First-principles data

| formula | system | theory | remark | log10 of the Eyring rate per bond in s⁻¹ (80 °C, 1 mol/L of etchant) |
|---|---|---|---|---|
| the aqueous oxidation of the Ge-Ge bond of GeH(SiH3)2-GeH3 (a cluster model of SiGe) by HO2⁻ | 3 further explicit waters, etchant at 1 mol/L, multistep oxidation | LC-ωPBE-D3(BJ)/SMD//B3LYP-D4 | this method missed its lab check; the change with temperature is unreliable; ωB97M-V's barriers for Ge and SiGe are far above those from measured etch rates | -10.9 |